First-principles data

With vdW-DF2, we obtain for RhRuCaAs2 (I-4m2) (remark: doubtful: it relaxed to a cell whose proportions differ from the given one's by over 8%) a density of states N(E) averaged over approximately EF ± 0.2 eV of 0.403 states/eV per atom. Calculations on In2AgBaGe (Imm2) with HSE12s yield a density of states N(E) averaged over approximately EF ± 0.2 eV of 0.223 states/eV per atom. With HISS, we obtain for barium digermanide (P-3m1) a density of states N(E) averaged over approximately EF ± 0.2 eV of 0.067 states/eV per atom. With rev-vdW-DF2, we obtain for AgAuSc (I4mm) a density of states N(E) averaged over approximately EF ± 0.2 eV of 0.373 states/eV per atom and a Fermi-surface average of vF of 5.407 10⁵ m/s.